Relaxed structures from a DFT study of Si on C's site at the Si core of the basal 90° Shockley partial in SiC (P63mc)

They can include metastable forms and reference structures, such as a clean host or a free molecule. Learned potentials proposed many of the starting structures, and made any amorphous part.

The defect in the dipole's cell (C447Si449), relaxed in r2SCAN:
896
Lattice="19.5527 -20.1928 -1.5565 17.7566 20.1928 1.5522 0 0 12.3107" pbc="T T T"
Si 8.975 -2.385 -0.185
C 8.89 -5.501 -0.063
C 17.617 -17.967 0.003
Si 19.395 -17.342 -0.001
C 19.466 -15.447 -0.008
Si 15.944 -14.794 -0.012
Si 21.252 -14.821 -0.01
C 15.972 -12.902 -0.013
C 21.289 -12.919 -0.012
Si 14.206 -12.271 -0.011
Si 19.517 -12.285 -0.01
Si 24.856 -12.31 -0.02
C 14.205 -10.398 -0.012
C 19.523 -10.393 -0.01
C 24.867 -10.398 -0.014
Si 12.429 -9.785 -0.014
Si 17.745 -9.761 -0.009
Si 23.086 -9.755 -0.012
Si 28.434 -9.764 -0.016
C 12.412 -7.912 -0.019
C 17.722 -7.869 -0.009
C 23.077 -7.844 -0.009
C 28.443 -7.836 -0.009
Si 8.882 -7.349 -0.035
Si 14.172 -7.28 -0.012
Si 19.491 -7.238 -0.009
Si 24.859 -7.199 -0.008
Si 30.237 -7.215 -0.016
C 14.13 -5.403 -0.008
C 19.437 -5.349 -0.007
C 24.83 -5.286 -0.003
C 30.265 -5.3 -0.018
Si 10.645 -4.885 -0.019
Si 5.41 -4.81 -0.021
Si 15.874 -4.747 -0.006
Si 21.201 -4.705 -0.009
Si 32.093 -4.711 -0.011
Si 26.62 -4.621 0.031
C 10.653 -3.054 -0.009
C 5.493 -2.924 -0.019
C 15.773 -2.856 0.001
C 21.084 -2.81 -0.011
C 32.183 -2.815 -0.014
Si 13.988 -2.253 0.003
Si 3.793 -2.237 0.01
Si 19.263 -2.197 -0.005
Si 30.394 -2.17 0.001
Si 24.638 -2.113 0.013
C 13.783 -0.366 0.027
C 19.05 -0.312 -0.002
C 36.015 -0.305 -0.008
C 26.564 -2.686 0.091
C 4.059 -0.345 0.07
Si 5.936 0.244 0.122
Si 11.99 0.229 0.071
Si 29.138 3.024 0.23
Si 27.147 0.545 0.387
Si 9.407 0.205 1.201
C 8.073 -3.026 1.362
Si 25.056 0.535 1.414
C 8.969 2.096 1.412
C 20.251 -17.981 1.537
C 22.128 -15.465 1.53
C 16.81 -15.433 1.527
Si 18.59 -14.808 1.527
Si 23.926 -14.85 1.522
C 13.322 -12.879 1.528
C 18.626 -12.911 1.526
C 23.957 -12.938 1.521
Si 16.858 -12.28 1.526
Si 22.183 -12.294 1.526
C 11.55 -10.399 1.529
C 16.861 -10.396 1.527
C 22.193 -10.393 1.527
C 27.541 -10.411 1.522
Si 9.771 -9.8 1.524
Si 15.085 -9.773 1.527
Si 20.411 -9.76 1.528
Si 25.761 -9.756 1.525
C 9.764 -7.937 1.512
C 15.064 -7.89 1.526
C 20.392 -7.86 1.53
C 25.762 -7.834 1.529
Si 11.53 -7.321 1.526
Si 16.825 -7.254 1.529
Si 22.168 -7.225 1.53
Si 27.549 -7.194 1.534
C 6.257 -5.453 1.516
C 11.509 -5.46 1.529
C 16.772 -5.369 1.532
C 22.118 -5.33 1.531
C 27.555 -5.276 1.547
Si 8.03 -4.874 1.457
Si 13.242 -4.785 1.53
Si 18.526 -4.724 1.532
Si 23.892 -4.676 1.534
Si 29.383 -4.674 1.538
C 2.893 -2.87 1.541
C 13.168 -2.895 1.542
C 18.411 -2.832 1.535
C 23.772 -2.781 1.536
C 29.45 -2.784 1.545
Si 6.375 -2.356 1.525
Si 11.396 -2.309 1.526
Si 16.608 -2.215 1.542
Si 21.935 -2.174 1.534
Si 33.127 -2.183 1.528
C 1.35 -0.317 1.549
C 21.682 -0.292 1.532
C 33.37 -0.289 1.501
Si 19.885 0.329 1.541
Si 35.173 0.334 1.526
Si 29.922 0.376 1.527
C 14.378 2.178 1.55
C 19.714 2.221 1.542
Si 5.189 2.797 1.544
Si 10.753 2.757 1.515
Si 16.148 2.821 1.546
Si 21.455 2.867 1.542
Si 31.863 2.893 1.548
C 5.253 4.698 1.535
C 10.688 4.659 1.53
C 16.064 4.712 1.542
C 21.387 4.751 1.546
C 31.921 4.779 1.543
Si 7.06 5.308 1.508
Si 12.469 5.314 1.539
Si 17.833 5.355 1.543
C 7.08 7.229 1.526
C 12.444 7.224 1.541
C 17.796 7.25 1.543
C 23.113 7.287 1.548
Si 10.655 7.851 1.537
Si 16.011 7.868 1.543
Si 21.337 7.89 1.545
C 10.658 9.768 1.541
C 16.007 9.762 1.544
C 21.326 9.767 1.543
C 26.638 9.787 1.539
Si 14.23 10.396 1.544
Si 19.556 10.397 1.543
Si 24.863 10.39 1.54
C 14.254 12.301 1.547
C 19.572 12.287 1.544
C 24.864 12.256 1.535
Si 16.042 12.925 1.546
Si 21.347 12.9 1.542
C 16.1 14.82 1.549
C 21.391 14.782 1.542
Si 17.895 15.448 1.549
Si 27.66 -2.099 1.608
C 11.155 -0.42 1.592
C 16.388 -0.331 1.558
Si 3.157 0.303 1.567
Si 14.567 0.285 1.583
C 3.362 2.195 1.55
C 30.079 2.278 1.628
C 24.866 2.386 1.569
Si 26.602 3.005 1.636
C 26.647 4.862 1.586
Si 23.137 5.408 1.552
Si 28.405 5.498 1.572
C 28.414 7.351 1.555
Si 26.64 7.929 1.552
C 18.01 17.345 1.554
Si 16.261 17.992 1.551
C 28.149 -0.242 1.738
C 6.748 -0.521 1.757
C 8.279 -0.526 2.471
Si 8.81 -2.356 2.905
Si 8.882 -7.336 3.046
C 8.879 -5.476 3.02
Si 10.618 -4.829 3.049
Si 24.677 -2.12 3.046
C 30.821 -0.259 3.014
C 24.392 -0.239 3.006
Si 32.567 0.354 3.049
Si 7.945 2.719 2.971
C 7.957 4.642 3.026
C 17.587 -17.967 3.064
Si 19.379 -17.342 3.068
C 19.458 -15.448 3.066
Si 15.951 -14.782 3.066
Si 21.247 -14.821 3.065
C 15.977 -12.896 3.067
C 21.285 -12.919 3.064
Si 14.208 -12.275 3.068
Si 19.514 -12.287 3.066
Si 24.858 -12.311 3.058
C 14.207 -10.401 3.067
C 19.522 -10.394 3.067
C 24.869 -10.399 3.064
Si 12.434 -9.785 3.065
Si 17.743 -9.765 3.067
Si 23.086 -9.755 3.066
Si 28.434 -9.764 3.064
C 12.419 -7.919 3.06
C 17.72 -7.872 3.068
C 23.077 -7.845 3.068
C 28.443 -7.835 3.074
Si 14.174 -7.28 3.063
Si 19.489 -7.24 3.069
Si 24.859 -7.2 3.068
Si 30.237 -7.215 3.076
C 14.134 -5.403 3.064
C 19.434 -5.351 3.071
C 24.831 -5.29 3.069
C 30.266 -5.301 3.086
Si 5.411 -4.816 3.065
Si 15.874 -4.744 3.071
Si 21.198 -4.707 3.07
Si 32.092 -4.707 3.074
Si 26.621 -4.624 3.075
C 5.499 -2.939 3.072
C 10.576 -2.935 3.056
C 15.77 -2.852 3.078
C 21.077 -2.815 3.071
C 32.187 -2.812 3.078
C 26.568 -2.691 3.078
Si 3.789 -2.247 3.08
Si 13.979 -2.246 3.086
Si 19.26 -2.198 3.075
Si 30.416 -2.122 3.072
C 13.697 -0.365 3.14
C 3.978 -0.349 3.108
C 19.039 -0.315 3.074
C 36.011 -0.306 3.075
Si 5.77 0.241 3.145
Si 0.513 0.32 3.094
Si 17.241 0.312 3.086
Si 22.539 0.361 3.053
C 6.075 2.132 3.066
C 11.661 2.12 3.086
C 17.062 2.204 3.082
C 22.329 2.247 3.088
C 32.719 2.251 3.077
Si 2.501 2.831 3.094
Si 13.45 2.782 3.09
Si 18.815 2.844 3.079
Si 24.039 2.933 3.112
Si 34.497 2.868 3.078
Si 29.267 3.001 3.126
C 13.375 4.68 3.08
C 18.734 4.731 3.081
C 24.015 4.806 3.105
C 29.291 4.857 3.088
Si 9.76 5.278 3.065
Si 15.154 5.334 3.082
Si 20.492 5.376 3.083
Si 31.066 5.438 3.083
Si 25.764 5.458 3.114
C 9.759 7.206 3.075
C 15.121 7.237 3.082
C 20.458 7.264 3.083
C 25.759 7.322 3.095
Si 7.98 7.862 3.069
Si 13.333 7.857 3.082
Si 18.679 7.879 3.082
Si 23.985 7.911 3.087
Si 29.307 7.933 3.087
C 13.332 9.762 3.083
C 18.671 9.765 3.082
C 23.979 9.776 3.08
Si 11.554 10.413 3.081
Si 16.898 10.397 3.083
Si 22.208 10.394 3.081
C 11.571 12.335 3.085
C 16.92 12.295 3.084
C 22.216 12.273 3.08
Si 13.37 12.941 3.086
Si 18.7 12.918 3.084
Si 23.989 12.872 3.074
C 13.418 14.839 3.088
C 18.756 14.807 3.086
Si 20.541 15.428 3.084
Si 15.227 15.461 3.088
C 15.337 17.36 3.089
Si 18.916 17.979 3.094
Si 11.819 0.22 3.187
C 27.509 2.383 3.157
Si 27.867 0.568 3.443
Si 8.342 0.215 4.293
C 8.059 -3.005 4.496
Si 29.97 0.538 4.465
C 8.798 2.082 4.502
C 20.25 -17.979 4.601
C 22.127 -15.463 4.602
C 16.808 -15.435 4.605
Si 18.589 -14.809 4.606
Si 23.925 -14.848 4.596
C 13.319 -12.885 4.607
C 18.625 -12.912 4.605
C 23.957 -12.937 4.596
Si 16.858 -12.28 4.606
Si 22.182 -12.294 4.601
C 11.55 -10.399 4.601
C 16.861 -10.396 4.606
C 22.193 -10.393 4.604
C 27.54 -10.412 4.599
Si 9.772 -9.801 4.599
Si 15.085 -9.772 4.605
Si 20.411 -9.759 4.605
Si 25.762 -9.755 4.603
C 9.765 -7.939 4.584
C 15.063 -7.888 4.604
C 20.394 -7.859 4.607
C 25.761 -7.831 4.608
Si 11.529 -7.318 4.59
Si 16.824 -7.254 4.606
Si 22.17 -7.222 4.607
Si 27.545 -7.183 4.612
C 6.258 -5.459 4.597
C 11.508 -5.455 4.582
C 16.771 -5.369 4.609
C 22.125 -5.325 4.609
C 27.535 -5.248 4.625
Si 8.021 -4.865 4.556
Si 13.248 -4.796 4.604
Si 18.526 -4.725 4.61
Si 23.902 -4.67 4.607
Si 29.34 -4.613 4.608
C 2.896 -2.866 4.621
C 13.182 -2.916 4.613
C 18.41 -2.833 4.614
C 23.806 -2.767 4.6
C 29.338 -2.639 4.603
Si 11.415 -2.363 4.626
Si 6.379 -2.297 4.608
Si 16.61 -2.216 4.617
Si 21.945 -2.173 4.604
Si 33.134 -2.18 4.607
C 1.369 -0.319 4.64
C 16.401 -0.331 4.625
C 21.682 -0.294 4.582
C 33.368 -0.288 4.602
Si 14.592 0.287 4.641
Si 19.882 0.328 4.603
Si 35.167 0.334 4.614
Si 25.106 0.388 4.6
C 3.381 2.189 4.634
C 14.394 2.18 4.623
C 19.703 2.22 4.618
C 24.938 2.288 4.634
C 30.144 2.389 4.621
Si 10.683 2.684 4.599
Si 5.211 2.783 4.627
Si 16.156 2.824 4.621
Si 21.441 2.867 4.62
Si 31.896 2.934 4.616
C 10.655 4.619 4.61
C 5.262 4.688 4.615
C 16.068 4.713 4.62
C 21.38 4.753 4.623
C 31.94 4.809 4.618
Si 7.068 5.295 4.588
Si 12.452 5.294 4.616
Si 17.835 5.357 4.621
Si 23.125 5.423 4.629
Si 28.416 5.458 4.632
C 7.083 7.222 4.604
C 12.436 7.213 4.618
C 17.797 7.251 4.621
C 23.106 7.296 4.625
C 28.419 7.325 4.623
Si 10.653 7.852 4.614
Si 16.012 7.869 4.62
Si 21.332 7.894 4.623
Si 26.644 7.923 4.628
C 10.658 9.769 4.619
C 16.007 9.763 4.621
C 21.324 9.77 4.62
C 26.641 9.782 4.617
Si 14.23 10.399 4.621
Si 19.555 10.398 4.621
Si 24.865 10.39 4.618
C 14.254 12.305 4.624
C 19.571 12.287 4.622
C 24.866 12.259 4.612
Si 16.042 12.927 4.623
Si 21.346 12.9 4.62
C 16.1 14.821 4.625
C 21.39 14.78 4.621
Si 17.896 15.449 4.626
C 18.01 17.347 4.632
Si 16.26 17.991 4.63
Si 27.376 -2.066 4.672
C 6.596 -0.401 4.687
Si 3.187 0.298 4.666
Si 26.648 2.98 4.678
C 26.65 4.842 4.651
C 11.025 -0.533 4.836
C 26.883 -0.233 4.793
C 9.483 -0.553 5.513
Si 8.975 -2.385 5.971
C 17.616 -17.967 6.123
Si 19.395 -17.341 6.137
C 19.466 -15.447 6.141
Si 15.943 -14.794 6.144
Si 21.252 -14.821 6.142
C 15.972 -12.902 6.145
C 21.289 -12.919 6.141
Si 14.206 -12.271 6.143
Si 19.517 -12.285 6.142
Si 24.856 -12.31 6.135
C 14.205 -10.398 6.142
C 19.523 -10.393 6.143
C 24.867 -10.398 6.141
Si 12.429 -9.785 6.142
Si 17.745 -9.761 6.142
Si 23.085 -9.755 6.143
Si 28.434 -9.764 6.139
C 12.412 -7.912 6.137
C 17.722 -7.869 6.144
C 23.076 -7.844 6.146
C 28.443 -7.836 6.146
Si 8.882 -7.349 6.121
Si 14.172 -7.28 6.143
Si 19.491 -7.239 6.146
Si 24.858 -7.199 6.147
Si 30.237 -7.215 6.137
C 8.89 -5.501 6.093
C 14.13 -5.403 6.147
C 19.436 -5.349 6.148
C 30.264 -5.3 6.131
Si 10.645 -4.885 6.136
Si 5.41 -4.811 6.134
Si 15.874 -4.747 6.149
Si 21.201 -4.705 6.147
Si 32.085 -4.699 6.143
C 10.653 -3.054 6.147
C 5.494 -2.925 6.136
C 21.084 -2.81 6.146
C 32.168 -2.792 6.137
Si 30.379 -2.118 6.118
C 24.225 -0.262 6.104
C 36.022 -0.308 6.145
C 30.646 -0.227 6.062
Si 22.479 0.351 6.13
Si 32.504 0.365 6.119
C 11.688 2.121 6.142
C 22.324 2.247 6.149
C 32.709 2.253 6.149
Si 7.956 2.723 6.09
Si 24.038 2.939 6.149
Si 29.26 2.948 6.142
C 7.961 4.645 6.125
Si 9.761 5.282 6.144
Si 7.98 7.862 6.146
C 24.828 -5.287 6.152
Si 26.618 -4.623 6.185
C 15.773 -2.856 6.157
C 26.561 -2.689 6.244
Si 13.988 -2.253 6.159
Si 3.794 -2.237 6.166
Si 19.263 -2.197 6.151
Si 24.638 -2.116 6.168
C 13.783 -0.366 6.183
C 4.06 -0.345 6.226
C 19.049 -0.312 6.154
Si 11.99 0.229 6.226
Si 0.509 0.322 6.164
Si 17.236 0.311 6.167
C 6.105 2.141 6.183
C 17.06 2.203 6.164
C 27.5 2.359 6.22
Si 2.498 2.834 6.164
Si 13.463 2.794 6.153
Si 18.814 2.841 6.161
Si 34.494 2.866 6.153
C 13.38 4.687 6.156
C 18.734 4.729 6.161
C 24.013 4.808 6.157
C 29.284 4.827 6.163
Si 15.157 5.337 6.157
Si 20.492 5.375 6.162
Si 25.767 5.449 6.18
Si 31.059 5.427 6.158
C 9.76 7.209 6.152
C 15.123 7.238 6.158
C 20.458 7.264 6.162
C 25.76 7.317 6.167
Si 13.334 7.856 6.156
Si 18.679 7.879 6.161
Si 23.986 7.909 6.163
Si 29.307 7.934 6.155
C 13.334 9.76 6.158
C 18.671 9.765 6.16
C 23.98 9.775 6.158
Si 11.557 10.408 6.158
Si 16.898 10.397 6.16
Si 22.208 10.393 6.159
C 11.577 12.324 6.162
C 16.92 12.295 6.162
C 22.216 12.272 6.158
Si 13.372 12.941 6.164
Si 18.701 12.918 6.161
Si 23.99 12.869 6.153
C 13.422 14.84 6.167
C 18.757 14.808 6.164
Si 20.542 15.43 6.163
Si 15.229 15.461 6.165
C 15.341 17.359 6.168
Si 18.919 17.979 6.174
Si 5.937 0.244 6.278
Si 27.157 0.54 6.517
Si 9.407 0.205 7.357
C 8.073 -3.026 7.518
Si 8.03 -4.875 7.613
C 33.373 -0.287 7.648
Si 25.066 0.541 7.558
C 8.969 2.096 7.568
C 30.085 2.277 7.64
C 20.245 -17.979 7.686
Si 16.779 -17.324 7.654
C 22.127 -15.464 7.683
C 16.822 -15.428 7.679
Si 18.598 -14.804 7.679
Si 23.926 -14.85 7.676
C 13.325 -12.876 7.682
C 18.631 -12.908 7.68
C 23.957 -12.938 7.676
Si 16.865 -12.27 7.678
Si 22.183 -12.293 7.68
C 11.548 -10.405 7.681
C 16.864 -10.39 7.679
C 22.193 -10.393 7.682
C 27.54 -10.411 7.678
Si 9.771 -9.802 7.679
Si 15.086 -9.773 7.682
Si 20.41 -9.76 7.683
Si 25.761 -9.756 7.68
C 9.764 -7.938 7.667
C 15.064 -7.89 7.681
C 20.392 -7.86 7.685
C 25.762 -7.834 7.685
Si 11.529 -7.322 7.681
Si 16.825 -7.254 7.684
Si 22.168 -7.224 7.685
Si 27.548 -7.194 7.689
C 6.257 -5.454 7.671
C 11.509 -5.461 7.685
C 16.772 -5.369 7.687
C 22.119 -5.33 7.687
C 27.555 -5.276 7.701
Si 13.242 -4.785 7.685
Si 18.526 -4.725 7.687
Si 23.892 -4.675 7.689
Si 29.383 -4.676 7.681
C 2.893 -2.871 7.696
C 13.168 -2.895 7.697
C 18.411 -2.832 7.69
C 23.774 -2.781 7.692
C 29.45 -2.786 7.672
Si 6.375 -2.357 7.681
Si 11.396 -2.31 7.681
Si 16.608 -2.216 7.697
Si 21.936 -2.174 7.689
Si 33.127 -2.182 7.678
C 11.155 -0.42 7.747
C 1.35 -0.317 7.705
C 16.388 -0.331 7.714
C 21.685 -0.292 7.687
Si 3.158 0.303 7.722
Si 14.567 0.285 7.739
Si 19.886 0.329 7.697
Si 35.174 0.334 7.673
Si 29.923 0.376 7.655
C 3.362 2.195 7.705
C 14.378 2.177 7.706
C 19.714 2.221 7.698
C 24.873 2.39 7.695
Si 5.189 2.797 7.699
Si 10.753 2.757 7.67
Si 16.148 2.821 7.702
Si 21.456 2.867 7.696
Si 31.865 2.893 7.69
Si 26.617 2.988 7.737
C 5.253 4.698 7.69
C 10.688 4.659 7.686
C 16.064 4.712 7.698
C 21.387 4.751 7.702
C 26.651 4.85 7.724
C 31.921 4.779 7.697
Si 7.06 5.308 7.663
Si 12.469 5.314 7.695
Si 17.833 5.355 7.699
Si 23.137 5.407 7.707
Si 28.405 5.497 7.681
C 7.08 7.229 7.682
C 12.444 7.224 7.696
C 17.795 7.25 7.699
C 23.113 7.286 7.703
C 28.413 7.351 7.685
Si 10.655 7.851 7.693
Si 16.011 7.868 7.699
Si 21.337 7.89 7.701
Si 26.64 7.93 7.701
C 10.658 9.768 7.697
C 16.007 9.762 7.699
C 21.327 9.767 7.698
C 26.638 9.787 7.694
Si 14.23 10.397 7.698
Si 19.556 10.397 7.699
Si 24.863 10.39 7.696
C 14.254 12.302 7.7
C 19.572 12.287 7.7
C 24.864 12.256 7.69
Si 16.042 12.926 7.701
Si 21.347 12.9 7.697
C 16.1 14.82 7.703
C 21.391 14.782 7.698
Si 17.896 15.448 7.704
C 18.012 17.344 7.709
Si 16.264 17.991 7.705
Si 27.662 -2.102 7.755
C 6.748 -0.521 7.913
C 28.149 -0.249 7.868
C 8.279 -0.526 8.627
Si 29.166 3.071 9.045
Si 8.81 -2.356 9.061
C 30.845 -0.335 9.095
Si 7.944 2.719 9.127
C 17.594 -17.963 9.219
Si 19.384 -17.339 9.223
C 19.462 -15.445 9.222
Si 21.25 -14.82 9.221
Si 15.983 -14.745 9.222
C 15.995 -12.871 9.222
C 21.287 -12.918 9.219
Si 14.212 -12.273 9.223
Si 19.517 -12.284 9.221
Si 24.858 -12.311 9.213
C 14.208 -10.4 9.222
C 19.523 -10.393 9.222
C 24.868 -10.399 9.219
Si 12.432 -9.791 9.22
Si 17.744 -9.762 9.222
Si 23.086 -9.755 9.221
Si 28.434 -9.764 9.219
C 12.418 -7.923 9.215
C 17.721 -7.871 9.223
C 23.077 -7.844 9.223
C 28.443 -7.836 9.229
Si 8.882 -7.337 9.201
Si 14.174 -7.281 9.219
Si 19.49 -7.24 9.224
Si 24.86 -7.2 9.224
Si 30.237 -7.215 9.23
C 8.879 -5.477 9.175
C 14.133 -5.404 9.22
C 19.435 -5.351 9.226
C 24.833 -5.289 9.225
C 30.267 -5.301 9.236
Si 5.41 -4.816 9.22
Si 10.618 -4.829 9.205
Si 15.874 -4.745 9.226
Si 21.199 -4.707 9.226
Si 32.1 -4.72 9.228
Si 26.624 -4.623 9.231
C 5.498 -2.939 9.228
C 10.576 -2.935 9.212
C 15.769 -2.852 9.234
C 21.078 -2.815 9.227
C 32.204 -2.834 9.229
C 26.575 -2.687 9.234
Si 3.788 -2.247 9.235
Si 13.979 -2.247 9.241
Si 19.261 -2.198 9.23
Si 30.433 -2.175 9.186
Si 24.682 -2.116 9.2
C 19.04 -0.315 9.229
C 36.007 -0.303 9.228
C 24.403 -0.234 9.157
Si 0.51 0.322 9.247
Si 17.242 0.312 9.242
Si 22.545 0.362 9.205
Si 32.568 0.351 9.197
C 6.073 2.132 9.222
C 11.661 2.12 9.242
C 17.064 2.204 9.238
C 22.34 2.248 9.238
C 32.783 2.248 9.188
Si 2.498 2.832 9.247
Si 13.45 2.782 9.245
Si 18.817 2.844 9.235
C 7.957 4.642 9.181
C 13.375 4.68 9.236
C 18.735 4.731 9.237
C 29.275 4.909 9.203
Si 9.76 5.278 9.22
Si 15.154 5.334 9.238
Si 20.494 5.375 9.239
Si 31.069 5.441 9.232
C 9.759 7.206 9.23
C 15.121 7.237 9.237
C 20.459 7.264 9.239
C 25.766 7.316 9.246
Si 7.979 7.862 9.224
Si 13.333 7.857 9.237
Si 18.68 7.878 9.238
Si 23.989 7.907 9.242
Si 29.306 7.924 9.235
C 13.332 9.763 9.238
C 18.671 9.765 9.237
C 23.981 9.773 9.235
Si 11.554 10.413 9.236
Si 16.898 10.397 9.238
Si 22.209 10.393 9.237
C 11.571 12.336 9.239
C 16.92 12.295 9.239
C 22.216 12.272 9.236
Si 13.37 12.941 9.237
Si 18.7 12.917 9.239
Si 23.989 12.872 9.229
C 13.418 14.839 9.237
C 18.756 14.807 9.242
Si 20.541 15.428 9.24
Si 15.227 15.461 9.241
C 15.337 17.36 9.24
Si 18.916 17.979 9.249
C 13.697 -0.366 9.296
C 3.977 -0.349 9.265
Si 5.769 0.242 9.301
Si 11.819 0.22 9.342
C 27.466 2.35 9.27
Si 24.055 2.933 9.256
C 24.022 4.805 9.257
Si 25.775 5.448 9.261
Si 27.866 0.537 9.584
Si 8.341 0.215 10.448
Si 29.943 0.205 10.605
C 9.765 -7.941 10.739
Si 11.528 -7.319 10.745
C 11.507 -5.456 10.737
Si 8.021 -4.866 10.711
C 8.059 -3.005 10.651
C 21.686 -0.292 10.736
C 8.798 2.082 10.658
Si 7.067 5.294 10.743
C 20.244 -17.977 10.763
Si 16.777 -17.327 10.785
C 22.126 -15.462 10.759
C 16.82 -15.43 10.763
Si 18.597 -14.805 10.765
Si 23.925 -14.848 10.752
C 13.322 -12.883 10.763
C 18.63 -12.909 10.762
C 23.957 -12.937 10.752
Si 16.865 -12.27 10.765
Si 22.182 -12.293 10.758
C 11.549 -10.405 10.759
C 16.863 -10.389 10.765
C 22.193 -10.393 10.76
C 27.54 -10.412 10.755
Si 9.771 -9.803 10.754
Si 15.086 -9.771 10.761
Si 20.411 -9.759 10.761
Si 25.762 -9.755 10.758
C 15.063 -7.888 10.76
C 20.394 -7.858 10.763
C 25.762 -7.831 10.763
Si 16.825 -7.254 10.762
Si 22.171 -7.221 10.763
Si 27.545 -7.183 10.768
C 6.258 -5.46 10.752
C 16.772 -5.369 10.765
C 22.126 -5.324 10.764
C 27.537 -5.249 10.781
Si 13.248 -4.796 10.759
Si 18.526 -4.725 10.766
Si 23.904 -4.667 10.762
Si 29.344 -4.621 10.764
C 2.895 -2.865 10.776
C 13.182 -2.917 10.769
C 18.41 -2.833 10.769
C 23.809 -2.764 10.754
C 29.357 -2.648 10.76
Si 11.415 -2.363 10.781
Si 6.378 -2.297 10.764
Si 16.61 -2.216 10.773
Si 21.947 -2.171 10.759
Si 33.133 -2.189 10.763
Si 27.381 -2.061 10.831
C 6.596 -0.401 10.843
C 1.365 -0.317 10.795
C 16.402 -0.331 10.779
C 33.359 -0.29 10.756
Si 3.184 0.299 10.821
Si 14.593 0.287 10.796
Si 19.885 0.329 10.758
Si 35.164 0.336 10.769
Si 25.103 0.393 10.759
C 3.376 2.19 10.789
C 14.394 2.18 10.779
C 19.71 2.221 10.773
C 24.941 2.29 10.789
Si 30.143 2.326 10.788
Si 10.683 2.684 10.754
Si 5.208 2.783 10.782
Si 16.156 2.824 10.777
Si 21.451 2.867 10.774
Si 26.656 2.971 10.831
Si 32.145 3.012 10.772
C 10.655 4.619 10.765
C 5.261 4.688 10.77
C 16.068 4.714 10.775
C 21.386 4.753 10.777
C 26.657 4.833 10.803
C 31.982 4.869 10.774
Si 12.451 5.294 10.772
Si 17.836 5.357 10.776
Si 23.133 5.419 10.784
Si 28.416 5.453 10.786
C 7.082 7.222 10.759
C 12.435 7.213 10.773
C 17.797 7.251 10.776
C 23.11 7.293 10.78
C 28.422 7.322 10.779
Si 10.653 7.852 10.77
Si 16.013 7.868 10.775
Si 21.336 7.892 10.778
Si 26.648 7.919 10.782
C 10.658 9.769 10.773
C 16.007 9.762 10.776
C 21.325 9.769 10.776
C 26.641 9.779 10.772
Si 14.231 10.399 10.775
Si 19.555 10.397 10.777
Si 24.866 10.388 10.773
C 14.254 12.304 10.777
C 19.571 12.287 10.777
C 24.866 12.258 10.767
Si 16.042 12.926 10.778
Si 21.346 12.899 10.775
C 16.099 14.821 10.78
C 21.39 14.78 10.777
Si 17.895 15.45 10.781
C 18.009 17.348 10.787
Si 16.258 17.992 10.783
C 11.024 -0.534 10.991
C 26.878 -0.22 10.961
C 9.483 -0.553 11.668
Si 7.956 2.723 12.245
C 24.22 -0.259 12.263
C 30.665 -0.304 12.275
Si 0.505 0.323 12.321
Si 17.236 0.311 12.322
Si 22.478 0.352 12.287
Si 32.506 0.361 12.279
C 6.104 2.141 12.338
C 11.688 2.121 12.297
C 17.061 2.204 12.318
C 22.331 2.248 12.308
Si 2.495 2.835 12.322
Si 13.463 2.794 12.308
Si 18.817 2.841 12.315
Si 24.049 2.937 12.313
C 7.96 4.645 12.281
C 13.38 4.687 12.311
C 18.735 4.729 12.315
C 24.019 4.806 12.316
Si 9.76 5.282 12.3
Si 15.157 5.337 12.312
Si 20.494 5.374 12.317
Si 25.775 5.446 12.338
Si 31.063 5.431 12.32
C 9.76 7.209 12.307
C 15.123 7.238 12.313
C 20.459 7.263 12.316
C 25.766 7.314 12.323
Si 7.979 7.862 12.302
Si 13.334 7.856 12.311
Si 18.68 7.878 12.316
Si 23.989 7.907 12.319
Si 29.306 7.926 12.318
C 13.334 9.761 12.313
C 18.671 9.765 12.315
C 23.981 9.773 12.313
Si 11.556 10.408 12.314
Si 16.898 10.397 12.316
Si 22.209 10.392 12.314
C 11.576 12.324 12.318
C 16.919 12.295 12.317
C 22.216 12.272 12.313
Si 13.373 12.935 12.319
Si 18.7 12.918 12.317
Si 23.99 12.869 12.308
C 13.425 14.829 12.322
C 18.756 14.808 12.319
Si 20.541 15.431 12.318
Si 15.23 15.459 12.321
C 15.341 17.359 12.323
Si 18.917 17.98 12.329
C 32.776 2.248 12.351
C 27.425 2.373 12.433
C 29.269 4.877 12.36
